We ran r²SCAN on a Ce-on-Pb substitution in Pb2ZrTiO6 (space group #160) (lattice site of multiplicity 3 and Wyckoff letter a, bonded to 9 O, bond lengths averaging 2.77 Å) and found that its d_min(Ce–O), q = +2 is 2.28 Å, its displacement of Ce from the lattice site in charge state +2 is 0.19 Å, its d_min(Ce–O), q = +1 is 2.49 Å and its displacement of Ce from the lattice site in charge state +1 is 0.11 Å.